DFT results

Compound  Symmetry  Method  Result  observed
Mg₂Hf₂C  P-3m1, trigonal  DFT-r2SCAN  crystallographic density Dx 7.25 g/cm^3; ΔE vs. competing phases 13 meV atom⁻¹; crystal binding energy relative to isolated atoms 5.21 eV atom⁻¹; DOS at EF 0.42 per eV per atom  -
Nb₂CoAl₃  R-3m, rhombohedral  DFT-r2SCAN  crystallographic density Dx 6.07 g/cm^3; ΔE vs. competing phases 30 meV atom⁻¹; crystal binding energy relative to isolated atoms 5.19 eV atom⁻¹; DOS at EF 0.50 per eV per atom  -
NbW₂B  Pmmn, orthorhombic  DFT-r2SCAN  crystallographic density Dx 14.33 g/cm^3; ΔE vs. competing phases 13 meV atom⁻¹; crystal binding energy relative to isolated atoms 7.56 eV atom⁻¹; DOS at EF 0.27 per eV per atom  -
Ti29N35  P-1  OFR2  crystallographic density Dx 4.90 g/cm^3; DOS at EF 0.28 per eV per atom  -
low clinoferrosilite (FeSiO₃)  -  DFT-r2SCAN  crystallographic density Dx 4.01 g/cm^3; ΔE vs. competing phases 71 meV atom⁻¹; crystal binding energy relative to isolated atoms 5.89 eV atom⁻¹  density = 3.9 g/cm³ (clinoferrosilite)
Ca₂CdZnAs₂S  R3m, rhombohedral  r2SCAN+rVV10  crystallographic density Dx 4.63 g/cm^3; ΔE vs. competing phases 42 meV atom⁻¹; crystal binding energy relative to isolated atoms 3.60 eV atom⁻¹  -
Hf₃Pt  Pm-3n, cubic  DFT-r2SCAN  crystallographic density Dx 15.59 g/cm^3; ΔE vs. competing phases 75 meV atom⁻¹; crystal binding energy relative to isolated atoms 6.75 eV atom⁻¹; DOS at EF 1.16 per eV per atom  -
Na2ScHf2As3S2  I4/mmm  DFT-r2SCAN  crystallographic density Dx 5.88 g/cm^3; ΔE vs. competing phases 54 meV atom⁻¹; crystal binding energy relative to isolated atoms 4.69 eV atom⁻¹; DOS at EF 0.08 per eV per atom  -
Ba₄Pt₂HfTiO₁₂  P6₃mc, hexagonal  r2SCAN+rVV10  crystallographic density Dx 8.24 g/cm^3; ΔE vs. competing phases -11 meV atom⁻¹; crystal binding energy relative to isolated atoms 6.05 eV atom⁻¹  -
CoBeSi  Pnma, orthorhombic  DFT-r2SCAN  crystallographic density Dx 4.91 g/cm^3; crystal binding energy relative to isolated atoms 4.59 eV atom⁻¹; DOS at EF 0.517 per eV per atom  -
Ti₈SbSi₁₅O₄₇F  P1, triclinic  r2SCANh  crystallographic density Dx 3.29 g/cm^3  -
gamma-Ca2SiO4  Pnma  r2SCAN+rVV10  crystallographic density Dx 3.02 g/cm^3; ΔE vs. competing phases -21 meV atom⁻¹; crystal binding energy relative to isolated atoms 6.31 eV atom⁻¹  density = 2.97 g/cm³ (γ (olivine structure), 293 K)
SrO2  I4/mmm  DFT-r2SCAN  crystallographic density Dx 4.76 g/cm^3; ΔE vs. competing phases 9 meV atom⁻¹; crystal binding energy relative to isolated atoms 4.58 eV atom⁻¹  density = 4.78 g/cm³ (tetragonal, 298 K)
Mg₂CdTe₃  Pnnm, orthorhombic  r2SCAN+rVV10  crystallographic density Dx 4.44 g/cm^3; crystal binding energy relative to isolated atoms 2.90 eV atom⁻¹  -
Ag₃Au₅In  C2/m, monoclinic  DFT-r2SCAN  crystallographic density Dx 14.73 g/cm^3; ΔE vs. competing phases 46 meV atom⁻¹; crystal binding energy relative to isolated atoms 3.20 eV atom⁻¹; DOS at EF 0.26 per eV per atom  -
ThGeSe₃  P2₁/m, monoclinic  r2SCAN+D4  crystallographic density Dx 6.96 g/cm^3  -